At the r2SCAN meta-GGA level, Zr6Sn2O in Fm-3m (on the lattice of Ti6Sn2O) shows a mean distance to the nearest neighbour of 2.310 Å and a mean distance from the Zr site to its first shell of neighbours of 2.129 Å. According to PET-OMat-S (machine-learned potential), NbCuCo4 in F-43m has a lowest optical phonon at the zone centre (negative if imaginary) of 96.20 cm⁻¹. At the DFT (PBEsol) level, Ca2AuAl7 in P-4m2 (remark: doubtful) shows a density of states within about 0.2 eV of the Fermi level of 0.193 states/eV per atom. According to SCAN, CrGa2 in P6/mmm has a volume of 15.3 Å³/atom.